First-principles data

| formula | symmetry | system | method | remark | result |
|---|---|---|---|---|---|
| gas-phase dissociation ScMe → Sc + CH3 | - | - | r2SCAN-D4//ωB97X-D3(BJ) | not checked against measurements | ΔE_diss(0 K) 2.46 eV |
| B/F co-substituted TiO2 (α-PbO2 type, 8 f.u., 1 B replacing Ti and 1 F replacing O) | - | most favorable arrangement found, P1 symmetry, no external stress | HSE06 on r2SCAN+rVV10 geometries | not checked against measurements; the α-PbO2-type cell's phonons weren't tested | calculated VBM–CBM gap 4.2 eV |
| low quartz (O2Si) | - | C_Si-F_O, lowest formation energy configuration for each q | DFT-HSE06 | its two charges lie on unlike sites or axes; not checked against measurements | (0/-1) level relative to the valence band maximum 6.68 eV |
| C | Fd-3m | vacancy of C next to a vacancy of C, in its lowest form at each charge | DFT-HSE06 | the spin is unsure | Fermi level above EV at which the stable charge state changes between 0 and -1, for a hydrostatic volume change of -1.5% 2.337 eV; Fermi level above EV at which the stable charge state changes between 0 and -1, for a hydrostatic volume change of +1.5% 2.348 eV; thermodynamic transition level 0/-1 above the valence band edge for +2% biaxial strain on (001), in the most stable defect orientation 2.227 eV; (0/-1) charge transition level above the VBM at -1% strain under uniaxial stress along [110], most favorable defect orientation 2.361 eV; (0/-1) charge transition level above the VBM at +1% strain under uniaxial stress along [110], most favorable defect orientation 2.333 eV |
| a-InGaZnO (In:Ga:Zn = 1:2:1) | - | O atom (neighbours Ga at 1.96 Å (which has 5 O), In at 2.07 Å (5 O), In at 2.12 Å (6 O); 3.97 Å from the defect) at an O vacancy (charge 0; the missing O was bonded to 2 Ga and 1 Zn; nearest metals Zn at 1.6 Å, Ga at 1.6 Å, Ga at 1.6 Å, Ga at 3.1 Å and Ga at 3.3 Å), broadening width 1 eV, energies corrected to reproduce the experimental peak in ZnO | r2SCAN with a full core hole | such values missed their lab check; a learned potential made the glass | leading-edge position of the O K-edge XAS at σ_abs = 0.25 Mb 530.54 eV; absorption-weighted mean photon energy ⟨E⟩ at the O K edge from 528 to 548 eV 538.47 eV; X-ray absorption peak energy Ep (O K edge, 1st of 5 peaks) 533.8 eV; O K-edge photoabsorption peak location (no. 2 of 5) 535.7 eV; energy position of peak 3 of 5 in the O K-edge absorption spectrum 538.4 eV; O K-edge NEXAFS peak position (4th of 5) 541.3 eV |
| aqueous reaction of H3PO4 with Si(NH2)F2–N(SiH3)2 (a molecular model of silicon nitride) to cleave the Si–N linkage | - | extra explicit waters: 3, etchant: 1 M, mechanism: associative, path: alternative to the lowest found | LC-ωPBE-D3(BJ)/SMD//B3LYP-D4 | this method missed its lab check; ωB97M-V's Si-N barriers are far below those from measured etch rates | ΔG‡ at 25 °C (maximum rise in G from the reactants or any prior minimum) 51.3 kJ mol⁻¹ |
| gas-phase dissociation AsMe2Ph → AsMe2 + Ph | - | - | r2SCAN-D4//ωB97X-D3(BJ) | not checked against measurements | ΔE_diss(0 K) 2.95 eV |
| a-InGaZnO (In:Ga:Zn = 3:1:2) | - | Ga atom (neighbours O at 1.89, 1.92, 1.95, 2.00 and 2.11 Å; nearest metal Zn at 2.81 Å; 4.25 Å from the defect) at interstitial H (charge 0; as H on metal; nearest metals Zn at 1.7 Å, Zn at 1.9 Å, Zn at 2.7 Å, In at 3.0 Å and Zn at 3.1 Å) | HSE06 on r2SCAN geometries | a learned potential made the glass; the structure isn't a minimum in HSE06; this method's Ga and In couplings were 30 to 70% too small in two measured radicals; the isotropic part lacks core polarization; this form is never the stable one in HSE06 | isotropic component of the ⁶⁹Ga hyperfine coupling tensor 24.7 MHz; principal value of A(⁶⁹Ga) with the smallest magnitude 21.4 MHz; intermediate-magnitude principal value of the ⁶⁹Ga hyperfine tensor 22.2 MHz; ⁶⁹Ga hyperfine principal value (largest in magnitude) 30.5 MHz |
| Si(100)-(2×1), with one H on each dimer atom versus amorphous Si3N4 with 4.3 NH2 and 4.3 NH per nm² | - | initial uptake of Si2Cl6 with no inhibitor, 10 Pa precursor partial pressure | transition-state theory on optB88-vdW//r2SCAN+rVV10 (no better than guessing on published processes) | r2SCAN+rVV10 missed its lab check on sticking probabilities; first steps on ideal surfaces, not a film's selectivity; one patch of a glass that a learned potential made; the limits are for a further step that takes 1 s or no time; the slab has a lower form; this approach missed its lab check on selectivity | lower bound on log10 of the uptake rate on hydrogen-terminated silicon relative to Si3N4 at 250 °C -15.1; lower bound on log10 of the uptake rate on hydrogen-terminated silicon relative to Si3N4 at 400 °C -11.3; lower bound on log10 of the uptake rate on hydrogen-terminated silicon relative to Si3N4 at 550 °C -9.0; upper limit of log10 selectivity (ratio of uptake rates) for H-terminated Si over Si3N4 at 250 °C -11.8; upper limit of log10 selectivity (ratio of uptake rates) for H-terminated Si over Si3N4 at 400 °C -8.8; upper limit of log10 selectivity (ratio of uptake rates) for H-terminated Si over Si3N4 at 550 °C -6.9 |
| clean (0001) surface of Ru | - | reaction Et* + H* → C2H6 (ligand's removal by adsorbed hydrogen; following C2H6 → Et* + H*), slab model with a 1.01 nm² lateral cell | r2SCAN+rVV10 | not checked against measurements | ΔE to the non-interacting products (reaction energy) 0.73 eV; surface reaction energy excluding product desorption 0.36 eV; product desorption energy 0.38 eV |
| a-InGaZnO (In:Ga:Zn = 2:3:1) | - | 9 non-hydroxyl O atoms (those within 4 Å of the defect) at interstitial H (charge -1; as a hydroxyl; nearest metals Ga at 2.4 Å, In at 2.6 Å, Ga at 2.6 Å, In at 3.0 Å and Zn at 3.1 Å) | DFT-r2SCAN | not checked against measurements; a learned potential made the glass; metals trap two of the electrons, and in HSE06 such forms are almost never as stable as charge +1; without the cell's charged background, about 0.2 eV higher per unit of positive charge | initial-state ⟨EB(defect) − EB(no defect)⟩ for the O 1s level of the same atoms -0.28 eV |
| surface dissociation step Al(CH3)ClF* + * → Al(CH3)Cl* + F* on Al/Ir-terminated IrAl(110) | - | - | harmonic transition-state theory on optB88-vdW//rev-vdW-DF2 | the same calculation in rev-vdW-DF2 missed its lab check on barriers | log10 of the forward rate constant in s⁻¹ at 200 °C 2.8; log10 of the forward rate constant in s⁻¹ at 300 °C 4.8; log10 of the forward rate constant in s⁻¹ at 400 °C 6.2; lg(k_rev/s⁻¹) at 300 °C, site-normalised, unit coverages 10.4; log10 of the reactive uptake coefficient per gas-surface collision at T = 300 °C 0.0 |